Calculated properties

- HCl adsorbed on amorphous SiO2 with 2.1 OSiMe3 and 2.1 OH per nm², coverage 0.69 per nm², intact: r²SCAN+rVV10 (remark: one small patch, and a learned potential made the glass; the surface is metastable, as it has a lower form) Bader charge on the adsorbate (net, positive for electron loss) -0.03 e, vacuum-level change caused by the adsorbate 0.17 eV
- BH2 adsorbed on Rh(111) precovered with 6.0 Cl per nm², 1.01 nm² cell: rev-vdW-DF2 Bader charge on the adsorbate (net) 0.18 e, change in surface work function after adsorption 0.04 eV, wavenumber of the stiffest harmonic adsorbate mode 2541 cm⁻¹